Calculated properties

thermal ALD of Cu on Cu(111) using sequential pulses of Cu(acac)2, O<sub>2</sub> and NH<sub>3</sub> (doses: 10 Pa for 2 s then 100 Pa for 10 s then 100 Pa for 10 s, with 5 s purges, acac: acetylacetonate) was studied in a mean-field microkinetic model on rev-vdW-DF2 (worse than guessing on published processes) (remark: this model missed its lab check; the precursor already loosens a ligand as it lands; the model has no sink for the precursor's carbon, so any that stays limits growth; saturation is unsure, as dense layers rebuild the surface; no growth of Cu, with solid C favoured; that may be false, as this functional puts deposition too far uphill; a gap in growth may be false, as a full layer can jam in the model), where its net Cu atom uptake per ALD cycle at 300 °C equals 0.034 atoms/nm².